r²SCAN+SOC gives positive charge carriers (holes) in hexagonal CuPbY (P63mc, #186) (remark: The undoped crystal's own electrons and holes change the coefficient by 10 μV/K or more up to 10²⁰ per cm³ at 300 K, up to 10²⁰ at 600 K and up to 10²¹ at 900 K, and the second set's often at heavier doping and lower temperature too. Those values, of which some even have their sign reversed, hang on the overlap, and on giving electrons and holes the same relaxation time. r2SCAN can close a real gap. HSE06 gives these bands no gap) a S (900 K, doping 1e+18 cm⁻³) of -35 μV/K, a S (900 K, doping 1e+19 cm⁻³) of -35 μV/K, a S (900 K, doping 1e+20 cm⁻³) of -32 μV/K and a S (900 K, doping 1e+21 cm⁻³) of 19 μV/K.